Simulation summary

When diffusion of the pair of substitutional Pt and a vacancy on Ni sites along the Σ3 (111)[11̄0] symmetric tilt grain boundary in CsCl-type NiAl is calculated with RPBE (remark: not checked against measurements), the defect formation energy at the boundary minus that of the same defect in bulk NiAl is -0.40 eV.